| Crystal | Case | Functional | Ω_rel at q = 0 [Å3] | Lowest (most negative or least positive) strain derivative of the formation energy among defect orientations, (001) biaxial tension, q = 0 [meV/%] | Maximum dE_f/dε over defect orientations for biaxial tensile strain in the (001) plane, charge state 0 [meV/%] | Rate of change of the formation energy with uniaxial-stress tensile strain along [110], q = 0, lowest value over orientations [meV/%] | dE_f/dε for uniaxial stress ∥ [110] (ε > 0 in tension, q = 0, max. over orientations) [meV/%] |
|---|---|---|---|---|---|---|---|
| alpha-Ge | boron on a lattice site neighboring sulfur on a lattice site, ground-state structure at each charge state q | HSE | -19.2 | 83 | 128 | -5 | 88 |